[PBEsol] rutile TiO2 with 1 La for Ti and 1 Ta for Ti in 16 formula units, lowest arrangement found, stress-free, space group P1, the ideal rutile cell's axes a ≤ b (remark: the same calculation in r2SCAN+rVV10 missed its lab check; the rutile cell is partly reconstructed; the rutile cell can't hold a distortion that may lower it; the cell is polar, so this may be a frozen ferroelectric's response; undoped rutile TiO2 comes out much too soft): soft-mode frequency along the a axis = 85 cm⁻¹, soft-mode frequency along the b axis = 83 cm⁻¹, ω_soft (E ∥ c) = 63 cm⁻¹, soft-mode fraction of the ionic dielectric tensor component ε_ion,aa = 0.13, ratio of the soft-mode dielectric strength to the ionic permittivity along b = 0.17, soft-mode fraction of the ionic dielectric constant along c = 0.22
[r2SCAN] Sn solute atom at the Σ3 (112) symmetric tilt grain boundary about [11̄0] in fcc Rh, 1 solute atom per 0.71 nm² (remark: only its sign was checked against measurements): Rice-Wang ΔW_sep per solute, most favorable free-surface site on either side of the fracture (< 0 embrittling) = -1.38 eV, change in work of separation per unit area (solute at its most stable site on either fracture surface) = -0.31 J/m2
[r2SCAN + spin-orbit coupling] Pd₇P₃ (R3̄), r2SCAN-relaxed structure: G/A (ballistic) across (0001) = 0.335 ×10¹⁵ S/m², G/A (ballistic) across (101̄0) = 0.308 ×10¹⁵ S/m², G/A (ballistic) across (112̄0) = 0.307 ×10¹⁵ S/m², G/A (ballistic) across (101̄1) = 0.327 ×10¹⁵ S/m²
[ωB97M-V//ωB97X-D3(BJ)] gaseous Rh(OMe), name: methoxorhodium: spin multiplicity of the ground state = 3
[r2SCAN] low-density amorphous InGaZnO₄ (5.53 g/cm³), Zn atom (bonded to 4 O; 3.44 Å from the defect) at interstitial H (charge -1; as H on metal; nearest metals Zn at 1.7 Å, In at 1.9 Å, Zn at 2.9 Å, In at 2.9 Å and In at 3.4 Å) (remark: such values missed their lab check; a learned potential made the glass; usually not the lowest form at this charge): C_Q(⁶⁷Zn) = 28.1 MHz, quadrupolar asymmetry = 0.29
[rev-vdW-DF2] F atom transfer from adsorbed AlF₂I to the Al-terminated Al₃Ti(110) surface, leaving AlFI* (remark: this method puts whole depositions too far uphill): reaction energy relative to isolated adsorbed species, without coadsorbate interactions = 0.48 eV
[transition-state theory on ωB97M-V//r2SCAN+rVV10] amorphous SiO₂ with 4.1 OH per 100 Å² of surface, reaction O-H* + BuCCH → O-(BuCCH·H)* (BuCCH = 1-hexyne), surface cell area 1.45 nm², p = 10 Pa (remark: r2SCAN+rVV10 missed its lab check on sticking probabilities; one patch of a glass that a learned potential made; the slab has a lower form): Arrhenius activation energy for reaction from the adsorbed state (250 °C) = 1.71 eV, log10 of the forward rate constant from the adsorbed state (s⁻¹) at 250 °C = -4.9, log10 of the rate constant of the reverse reaction in s⁻¹ at 250 °C = -9.9, log10 of the fraction of impinging molecules that react at 250 °C = -13.9
[DD-PBE0 on r2SCAN+rVV10 geometries] rutile-type TiO₂ with 2 substitutional La on the Ti sublattice and 2 interstitial H per 8-formula-unit cell, lowest-energy configuration found, relaxed to zero stress, space group P1̄ (remark: not checked against measurements; the rutile cell is probably only metastable; the rutile cell is partly reconstructed): calculated Eg = 4.5 eV
[CCSD(T)//ωB97X-D3(BJ)] gas-phase EI fragmentation IrF₂Cl₂ + e⁻ → [IrFCl₂]⁺ + F + 2e⁻ (remark: not checked against measurements; a ground state's spin is unsure): thermodynamic energy threshold E_thr at 0 K = 13.11 eV
[transition-state theory on rev-vdW-DF2//r2SCAN+rVV10] Cl-covered Si(001)-2×1, with one P atom just under the site, reaction H2(g) + Cl* → H* + HCl(g) (exchange with a surface group; the two bonds swap partners) at a surface Si atom, 2.36 nm² cell (remark: not checked against measurements): lg(r/s⁻¹) per free surface site, gas → TS, 1 Torr, 400 °C = -10.1, lg(r/s⁻¹) per free surface site, gas → TS, 1 Torr, 600 °C = -6.8, lg(r/s⁻¹) per free surface site, gas → TS, 1 Torr, 800 °C = -4.7, lg(r/s⁻¹) per free surface site, gas → TS, 1 Torr, 1000 °C = -3.3
[RPBE//rev-vdW-DF2] RuO2 adsorbed on Ru(10-11) (remark: the same calculation in rev-vdW-DF2 missed its lab check on binding energies): Gibbs adsorption energy within the harmonic approximation at 200 °C and 10 Pa = -3.34 eV, Gibbs adsorption energy within the harmonic approximation at 300 °C and 10 Pa = -3.06 eV, Gibbs adsorption energy within the harmonic approximation at 400 °C and 10 Pa = -2.78 eV
[PBE0-D3(BJ)/SMD//B3LYP-D4] aqueous cleavage of the Si-Si bond of SiH(OH)-SiH2 in the ring SiH(OH)(SiH2)4 (a cluster model of amorphous silicon) by water, extra explicit H2O: 3, medium: pure water, path: associative, not the lowest found (remark: this method missed its lab check): Gibbs energy of activation at 25 °C taken as the largest increase from the reactants or any preceding minimum = 86.0 kJ/mol
[HSE06-D3(BJ)//r2SCAN+rVV10 with a ωB97M-V cluster correction] 2×1-reconstructed Ge(001), otherwise Cl-terminated, reaction SiCl2(g) → SiCl2* (addition to dangling bonds; the Si atom bridges the two sites) at the two atoms of one dimer (bare Ge and bare Ge), lateral cell area of 2.56 nm² (remark: not checked against measurements): energy of reaction, from isolated reactants to product = -1.84 eV
[HSE06] wurtzite GaN with Gd on 41.7% of the cation sites, stress-free, one quasi-random Ga28Gd20N48 cell (remark: not checked against measurements): a-axis lattice parameter = 3.478 angstrom, unit-cell edge c = 5.411 angstrom
[r2SCAN+rVV10 on rev-vdW-DF2 geometries] bare Pt(111), ordered monolayer of the thiol C6H6S (R-SH → RS* + ½ H2, R = phenyl), 5 molecules per nm², 2 per cell (remark: this kind of calculation missed its lab check; such changes were mostly too negative): change in work function after coating (Δφ) = -2.46 eV
[r2SCAN] c-BN, C_{N}, charge +1, atom: B with 3 N at 1.51 Å and 1 C at 1.85 Å, 1.8 Å from the defect: ground-state partial charge on boron from Bader analysis = 2.06 e